First-principles data

rev-vdW-DF2 gives RuAl$_{2}$ (space group Fddd) ((100) in-plane biaxial strain of -0.5%) an elastic strain energy of 0.830 meV per atom and an average in-plane stress (σ$_{xx}$ + σ$_{yy}$)/2 (tensile > 0) of -1.922 GPa.
GW (G0W0 from HSE06) gives ScGeSe$_{3}$ (space group R-3) a computed energy gap of 2.4 eV.
HSE06 gives MgCu$_{2}$SnTe$_{3}$Se (space group Cm) a CBM effective mass of 0.12 m₀.
HSE06 predicts that Ga$_{5}$AlN$_{4}$Sb$_{2}$ (space group Pmm2) has a mean density of states in a window of roughly ±0.4 eV centred on E$_{F}$ of 0.119 states/eV per atom.
LDA predicts that Sr$_{2}$GaNbO$_{6}$ (space group Fm-3m) (remark: doubtful: it includes the strain energy of another functional's geometry) has an E$_{form}$ of -3.1 eV per atom.
PBEsol on HSE06 bands + spin-orbit coupling predicts that MgBeZn$_{2}$O$_{4}$ (space group I-42m) has a directionally averaged electron mobility at room temperature of 206.0 cm²/(V s), an in-plane (basal) electron mobility at room temperature of 203.8 cm²/(V s) and an electron mobility (∥ c, 300 K) of 210.5 cm²/(V s).
r2SCAN predicts that SrZnCuGe$_{2}$ (space group I-4m2) has a volume per atom of 19 Å^3/atom.
PBEsol predicts that PtCu (space group Cmcm) has an electron-phonon resistivity at 300 K of 10 μΩ cm.